First-principles data

formula, symmetry, case, method, result
orthorhombic TiZnGa2, No. 51, -, r2SCAN, shear modulus μ 79 GPa; E 193 GPa
triclinic ScSiTeSe2, No. 2, -, "an optimally tuned hybrid (PBE-based, with a spin-orbit correction)", excess of the minimum direct energy gap over Eg as predicted by the optimally tuned hybrid 0.23 eV
monoclinic GaRhV2O8, No. 12, "(11-2) surface plane, on: cation", r2SCAN+U, E_ads(H2O) on a metal or metalloid ion -1.79 eV; E_ads(NH3) on a metal or metalloid ion -2.44 eV; relative energy of adsorption ΔEad(H2O) − ΔEad(NH3) at a surface metal or metalloid ion 0.65 eV
orthorhombic Hf2AgN, No. 63, -, r2SCAN, B0 160 GPa
Ta3AlC, Cmcm, -, r2SCAN, formation energy from the elements -0.51 eV/atom
cubic MgTiPt2, No. 225, -, r2SCAN, magnetization M 0.00 μB per atom
cubic RbRu2O6, No. 227, -, r2SCAN, formation energy from the elements -1.20 eV/atom
triclinic Zr24IrO47, No. 1, -, PBEsol, B0 189 GPa